TiO2 [I41/amd] (anatase structure, in tension along [100], other stresses relaxed) was studied in DFT-r2SCAN, where its lateral strain normal to both the tensile axis and [010] at 1% elongation equals -0.6 % and its lateral strain normal to both the tensile axis and [010] at 2.5% elongation equals -1.3 %. Within LAK on r2SCAN geometries, β-Ga2O3 (C2/m) with Se on 1.11% of the O sites (6.3×10²⁰ cm⁻³) (periodic array of neutral dopants, site beside 3 Ga (1 of them tetrahedral), at the undoped r2SCAN lattice, no spin-orbit coupling) (remark: not checked against measurements) is found to have an electron–dopant scattering potential (rms matrix element × cell volume) for states 0.56 Å⁻¹ apart and 0.92 eV from the band edge of 14 eV Å³. Within PBEsol on rescaled r2SCAN geometries, C trapped at a vacancy of Si in VSi2 [P6222] (C next to 5 Si and 5 V, including the vacancy's formation, C taken from CH4 with release of H2, removed Si referred to the pure element) (remark: not checked against measurements) is found to have a solution energy without ZPE correction of 4.62 eV and a solution energy E_sol with r²SCAN ZPE of 4.01 eV. Within HSE06 + one-dimensional multiphonon theory, an O vacancy in alpha-OSn (spin state with total moment 1 μB for defect charge +1 and 0 μB for defect charge 0) (remark: one charge is never the lowest (negative U); such values missed their lab check badly, and real capture can be far faster) is found to have a direct MPE hole capture cross section at room temperature (initial charge 0) of 1.4e-16 cm², a direct MPE hole capture cross section at 150 K (initial charge 0) of 1.2e-16 cm², a direct MPE hole capture cross section at 450 K (initial charge 0) of 1.3e-16 cm², a direct multiphonon hole capture coefficient at room temperature for the defect in charge state 0 of 9.3e-10 cm³/s and an apparent activation energy Eσ for hole capture at charge 0, from the cross-section near 300 K of 0.00 eV. Within DFT-HSE06, a Si-on-Al substitution next to a Cl-on-O substitution in sapphire (Al₂O₃) (charge +1, spin 1/2, about C1 symmetry, nucleus: O with 1 Si at 1.73 Å and 3 Al at 1.87 to 2.18 Å, 1.73 Å from the atom with the most spin) (remark: this charge is never the stable one) is found to have an atomic p spin population ρp (PAW sphere) of 0.030 electrons. Within DFT-r2SCAN, a C interstitial next to a Ti-on-Si substitution in 4H-CSi [No. 186] (minimum-energy configuration at every charge state) (remark: not checked against measurements) is found to have a relaxation volume in charge state +2 with the Fermi level at the valence band maximum of 14.8 Å^3, a relaxation volume ΔV_rel of the +2 charge state, Fermi energy at the conduction band edge of 15.6 Å^3, a change in formation energy per unit tensile biaxial strain in the (001) plane for charge state +2 with the Fermi level at the valence band maximum of -629 meV/%, a lowest slope of formation energy vs. tensile strain among defect orientations, uniaxial stress along [100], charge +2, Fermi level at the valence band maximum of -273 meV/% and a maximum strain derivative of the defect formation energy over orientations, uniaxial tension along [100], charge state +2, Fermi level at the VBM of -209 meV/%. cubic SrTiO₃ (Pm-3m) doped with F on 1.23% of the O sites (6.2×10²⁰ cm⁻³) (periodically repeated neutral dopants, lattice constants fixed at the undoped r2SCAN values, no SOC) was studied in TASK on r2SCAN geometries (remark: the same calculation in HSE06 missed its lab check; forms that distort the whole host were lower), where its calculated energy gap change due to doping, between the band edges of host character equals 0.087 eV. Within RPBE, the interstitially O-doped (2 3̄ 5)/(1̄ 0 1̄) asymmetric GB (104°) in the MnP-type phase of NiSi (site at rank 3 of 156 in descending stability according to a machine-learned interatomic potential, solute atoms per area 0.79 nm⁻²) (remark: not checked against measurements; the solute changed the boundary's structure; may depend on the cell's size) is found to have an E(segregated) − E(most stable site in bulk NiSi) of -1.80 eV. the product complex of the gas-phase ligand exchange Ni(CH2CHCH2)Cp + GeH4 → NiHCp + GeH3CH2CHCH2 (in the singlet electronic state) was studied in ωB97X-D3(BJ), where its germanium–carbon distance for the bond that the reaction forms equals 1.96 Å and its Mayer bond order of the new Ge–C bond made by the reaction equals 1.00. Ba on Hf's site next to C on O's site in monoclinic HfO2 [P21/c] (charge +2, on the O site with 3 Hf at 2.04 to 2.14 Å, atom: C with 2 O at 1.30 to 1.33 Å and 2 Hf at 2.39 to 2.65 Å, part of the defect) was studied in HSE06 ΔSCF on r2SCAN geometries (remark: such values missed their lab check), where its C 1s core-level shift with respect to the carbon interstitial in the +4 charge state equals -2.94 eV. A Zn atom (bonded to 3 O; to 4 O without the defect; 1.63 Å from the defect) at an O vacancy with one H 2.9 Å away (charge -1; as H on metal; the missing O was bonded to 1 In and 3 Zn; the metals nearest to the vacant site are Zn at 1.5 Å, Zn at 1.6 Å, Zn at 1.9 Å, In at 2.7 Å and In at 2.9 Å) in amorphous In-Zn-O with In:Zn = 1:2 was studied in DFT-r2SCAN (remark: such values missed their lab check; a learned potential made the glass; metals trap two of the electrons, and in HSE06 such forms are almost never as stable as charge +1), where its ⁶⁷Zn NMR quadrupolar coupling parameter C_Q equals 10.0 MHz and its electric-field-gradient (EFG) asymmetry η equals 0.69. Within DFT-r2SCAN, a Ga atom (neighbours O at 1.80, 1.82 and 1.84 Å; nearest metal Zn at 2.66 Å; 2.26 Å from the defect) at an O vacancy holding one H (charge 0; as H on metal; the missing O was bonded to 2 Ga and 1 Zn; nearest metals Ga at 1.7 Å, Zn at 2.0 Å, Ga at 2.3 Å, Zn at 3.2 Å and Ga at 3.3 Å) in amorphous multicomponent oxide with In, Ga and Zn cations in a mole ratio of 1:3:6 (remark: a learned potential made the glass; this form is never the stable one in HSE06) is found to have a spin-up minus spin-down s-electron count in the atomic PAW sphere of 0.034 electrons, a p-electron spin moment of the atom within its PAW sphere of 0.071 electrons and a d-orbital spin population in the atom's PAW sphere of 0.020 electrons. Within optB86b-vdW on r2SCAN geometries, interstitial Pt in V2N [P-31m] (remark: not checked against measurements) is found to have a dissolution energy of Pt, referenced to bulk Pt of 4.60 eV. Within rev-vdW-DF2, AbA/BaB/AbA/BaB-stacked 4-layer WS₂ (site letters run upward through the stack, cations lowercase and anions uppercase) (remark: not checked against measurements; this method probably binds layers somewhat too strongly) is found to have an interlayer binding energy per interface of 22.83 meV/Å². An interstitial Ag atom in cubic O₃Y₂ (minimum-energy geometry along the jump path) was studied in DFT-r2SCAN (remark: a rival form or path lies close; not checked against measurements), where its relaxation volume in charge state +1 with the Fermi level at the valence band maximum equals 12.0 Å^3 and its relaxation volume ΔV_rel of the +1 charge state, Fermi energy at the conduction band edge equals 16.4 Å^3. SiCl₂F₂ on Ru/Si-terminated CsCl-type RuSi(110) precovered with 12.3 F atoms per square nanometre (0.97 nm² surface supercell) was studied in rev-vdW-DF2 (remark: the surface itself rearranges; the layer rearranges into a lower form than its reference; the layer has a lower arrangement that the search missed; may include a further rebuilding of the surface), where its adsorbate net charge from Bader charge analysis equals 0.01 e, its work-function difference between the surface with and without the adsorbate equals -0.23 eV and its highest harmonic vibrational frequency of the adsorbate equals 928 1/cm. Hf on Al's site next to Si on Al's site in wurtzite AlN [P63mc] (charge +1, spin 1/2, about C1 symmetry, nucleus: Al with 4 N at 1.87 to 1.90 Å, 3.03 Å from the atom with the most spin) was studied in r2SCAN on HSE06 geometries (remark: sensitive to the k-mesh), where its quadrupole coupling constant CQ(²⁷Al) equals -3.58 MHz and its Voronoi atomic spin population ρ equals 0.015 electrons. Within DFT-r2SCAN, an In atom (with a share of the trapped electrons; neighbours O at 2.07 and 2.07 Å; nearest metal Zn at 2.67 Å; 3.11 Å from the defect) at interstitial H (charge -1; as a hydroxyl; nearest metals Ga at 2.3 Å, In at 2.7 Å, Zn at 2.7 Å, In at 2.9 Å and In at 3.0 Å) in amorphous In-Ga-Zn oxide (In:Ga:Zn = 2:1:3) (remark: such values missed their lab check, which had only other elements; a learned potential made the glass; the structure isn't a minimum in HSE06; it may ionize in a larger cell; metals trap two of the electrons, and in HSE06 such forms are almost never as stable as charge +1) is found to have a nuclear quadrupole interaction constant C_Q(¹¹⁵In) of 543 MHz and an electric-field-gradient (EFG) asymmetry η of 0.53. An O atom (bonded to 2 Ga and 1 Zn; 2.80 Å from the defect) at an O vacancy (charge 0; the missing O was bonded to 2 Ga and 1 Zn; nearest metals Ga at 1.6 Å, Ga at 1.6 Å, Zn at 2.3 Å, Ga at 2.9 Å and Ga at 3.2 Å) in amorphous Ga-Zn-O with Ga:Zn = 5:1 was studied in HSE06 on r2SCAN geometries (remark: such values missed their lab check; a learned potential made the glass), where its electric quadrupole coupling constant C_Q of the O-17 nucleus equals 4.99 MHz. Within r2SCAN+rVV10, a surface In atom (bonded to 3 P, and to O of the adsorbate; 0.5 Å below the adsorbate-free surface's top heavy atom) beside intact adsorbed iPrOH on clean InP(110) slab (θ = 0.68 nm⁻²) is found to have a shortest In–P bond length of 2.53 Å, a longest In–P bond of 2.54 Å and an In(surface)-O(adsorbate) bond distance of 2.31 Å. Nb on Ge's site in diamond-cubic Ge [Fd-3m] (neutral, 1 unpaired electron, Nb relaxed off the site, like an interstitial beside a vacancy) was studied in HSE06 (partly with r2SCAN force constants) + T-matrix and Boltzmann transport (remark: the same calculation in r2SCAN missed its lab check; leaves out scattering by the defect's spin or reorientation; rough, as its electronic state depends on the k-points), where its number density of defects degrading the 300 K lattice thermal conductivity by 10% equals 5e+18 cm^-3 and its number density of defects degrading the 300 K lattice thermal conductivity by 50% equals 8e+19 cm^-3. The reaction Si-O + H2 → Si-H + H-O of one molecule with one Si-O bond in low-density a-SiO₂ (Si–O site (1.64 Å, chosen for a low product energy), reactant complex: attacked Si bonded to 4 O, leaving O to 2 Si, angle 134° relative to the bond) was studied in r2SCAN+rVV10 (remark: the glass is a bond-switching model), where its d(Si–O) between the attacked and leaving atoms equals 1.64 Å, its Si···H separation of the attacked centre and the guest molecule's attacking atom equals 3.49 Å, its d(H_attacking–H_transferred) equals 0.75 Å and its distance of the transferred hydrogen atom from the leaving oxygen atom equals 3.15 Å. Within r2SCAN + T-matrix, an interstitial Al atom in α-GaN (defect charge of +1) (remark: not checked against measurements; the defect's scattering is probably a little low; a charged defect's resonance can depend on the cell's size) is found to have a lowest-lying phonon scattering resonance frequency, phase-shift derived, sharp or broad of 1.9 THz. a regular Si-Si bond with added N near the interface of SiO2 on Si(001) (model 3) (1.6 Å into the Si from interface 1) was studied in DFT-r2SCAN (remark: one site in one model; the defect moves or rebonds away from this site; not checked against measurements), where its energy of the passivation reaction with respect to free N₂ molecules, for a Fermi level at the center of the Si bandgap (negative values exothermic) equals -1.48 eV and its passivation energy with NH₃, releasing 3/2 H₂ (negative if exothermic, Fermi level at Si midgap) equals -0.49 eV.